We ran PBEsol on the (10-10) facet of CrPtTe4 in P-3m1, trigonal (thickness t = 10.3 Å) and found that its net magnetization is 0.4 μB per atom.
We ran LDA on the (10-10) facet of MnZnSe2 in P-3m1, trigonal (thickness t = 6.5 Å) and found that its net magnetization is 1.2 μB per atom.
We ran RPBE on the (010) facet of FeNiB2 in Amm2, orthorhombic (thickness t = 4.3 Å) and found that its net magnetization is 0.4 μB per atom.
When the (100) facet of VNbO4 in I-4m2, tetragonal (thickness t = 3.9 Å) is calculated with PBEsol, the net magnetization is 0.3 μB per atom.
When a (100) slab of Ni2Ag3 (t ≈ 8 Å, outermost Ag atoms replaced with Cu) is calculated with PBEsol, the net magnetization is 0.0 μB per atom.
When MnTiSe3 in R3m, rhombohedral is calculated with rev-vdW-DF2 (remark: not the ground state), the net magnetization is 0.9 μB per atom.
When an ultrathin sheet of FeCrO4 is calculated with PBEsol, the net magnetization is 0.7 μB per atom.
We ran PW91 on a (001) slab of CoPt (~9 Å thick ({10-10} of the parent hexagonal lattice), outermost Pt replaced by Rh) and found that its net magnetization is 1.3 μB per atom.